Computed values

| Compound | Space group | Case | Theory | Result |
|---|---|---|---|---|
| Cu$_{2}$InGaSe$_{4}$ | I$\bar{4}$2m | p-type carriers | HSE06 + spin-orbit coupling | S at carrier concentration 1e+18 cm⁻³ and T = 300 K 489 μV K⁻¹; S at carrier concentration 1e+19 cm⁻³ and T = 300 K 297 μV K⁻¹; S at carrier concentration 1e+20 cm⁻³ and T = 300 K 134 μV K⁻¹; S at carrier concentration 1e+21 cm⁻³ and T = 300 K 56 μV K⁻¹ |
| Ti2VIr2CuAl2 | P-4m2 | - | r²SCAN | energy of the lowest-lying plasmon 17.95 eV; hyperbolic bandwidth 0.00 eV |